Calculated properties

| formula | symmetry | case | functional | result |
|---|---|---|---|---|
| Sb2CrS6 | C2/m | sheet, 2 layers | DFT (LDA) | work function 5.61 eV |
| BeTl2SiTe4 | - | (100) film, about 8 Å thick (on the ordered crystal's own axes), with Se for the outermost Te | HISS | electron affinity 5.02 eV |